Computed values

When InGa3AsP3 (Cm) is calculated with DD-RSH-CAM with spin-orbit coupling, the calculated DD-RSH-CAM direct–fundamental gap difference E$_g$,dir − E$_g$ is 0.00 eV.
When Cd2PI (I-42d) is calculated with DD-RSH-CAM with spin-orbit coupling, the calculated DD-RSH-CAM direct–fundamental gap difference E$_g$,dir − E$_g$ is 0.00 eV.
When TlCsSeS$_2$ (#9) is calculated with DD-RSH-CAM with spin-orbit coupling, the calculated DD-RSH-CAM direct–fundamental gap difference E$_g$,dir − E$_g$ is 0.01 eV.
We ran DD-RSH-CAM with spin-orbit coupling on CdCN$_2$ (#166) and found that its calculated DD-RSH-CAM direct–fundamental gap difference E$_g$,dir − E$_g$ is 0.00 eV.